Simulation summary

CuAl in C2/m, vacancy on the Cu sublattice neighboring F in an interstitial position, V_Cu on Wyckoff 4i with nearest neighbor Al at 2.49 Å, β = 125° by PBEsol + defect scattering theory (remark: not checked against measurements) => direction-averaged residual resistivity per atomic percent in the dilute limit 11.7 μΩ cm per at.%